DFT results

According to LAK + Landauer transport, phosphorus at the (21-31) twin interface in hexagonal close-packed ruthenium (interstitial, 1.07 solute atoms/nm²) (remark: the same calculation in r2SCAN missed its lab check on pure metals' clean boundaries; may not be converged) has a ΔRA relative to the clean boundary of -0.001 fΩ m², an AR of 0.777 fΩ m², a mean electron reflectance of 54.2 % and a Landauer conductance divided by cross-sectional area of 0.6970 ×10¹⁵ S/m².

According to r2SCAN + Landauer transport, H at the Σ3 (112)[1-10] symmetric tilt grain boundary (coherent twin) in bcc Mo (interstitial, 1.37 solute atoms per nm²) (remark: this method missed its lab check on pure metals' clean boundaries; may not be converged) has a ΔRA relative to the clean boundary of 0.007 fΩ m², an AR of 0.661 fΩ m², a mean electron reflectance of 44.2 % and a Landauer conductance divided by cross-sectional area of 0.6696 ×10¹⁵ S/m².

According to PBEsol + Landauer transport, N impurity at an interstitial site in the Σ75 asymmetric GB of fcc Cu, θ = 52.2°, (3 -4 0)/(2 -11 10) (MLIP stability rank 3/90 (rank 1 most stable), solute coverage 1.04 atoms/nm²) (remark: the same calculation in r2SCAN missed its lab check on pure metals' clean boundaries; may depend on the cell's size; may not be converged) has a ΔRA relative to the clean boundary of 0.099 fΩ m², an AR of 0.294 fΩ m², a mean electron reflectance of 25.6 % and a Landauer conductance divided by cross-sectional area of 0.8700 ×10¹⁵ S/m².

At the LAK + Landauer transport level, Si substituting for Al at the Σ3 (111)[1-10] symmetric tilt grain boundary in CsCl-type NiAl (segregant areal density 3.52 nm^-2) (remark: the same calculation in r2SCAN missed its lab check on pure metals' clean boundaries; may not be converged) shows a ΔRA relative to the clean boundary of 0.083 fΩ m², an AR of 0.801 fΩ m², a mean electron reflectance of 46.4 % and a Landauer conductance divided by cross-sectional area of 0.5786 ×10¹⁵ S/m².